compound	case	method	remark	net Rh growth per cycle (100 °C) [atoms/nm²]	net Rh growth per cycle (200 °C) [atoms/nm²]	net Rh growth per cycle (300 °C) [atoms/nm²]
SiH4-based thermal ALD of rhodium on Rh(111) from the acetylacetonate precursor Rh(C2H4)2(acac)	doses: 10 Pa for 2 s then 100 Pa for 10 s, with 5 s purges, acac: acetylacetonate	a mean-field microkinetic model on rev-vdW-DF2 (worse than guessing on published processes)	this model missed its lab check; the model has no sink for the precursor's carbon, so any that stays limits growth; saturation is unsure, as dense layers rebuild the surface; no growth of Rh, with solid Si favoured; that may be false, as this functional puts deposition too far uphill	0.00	0.00	0.00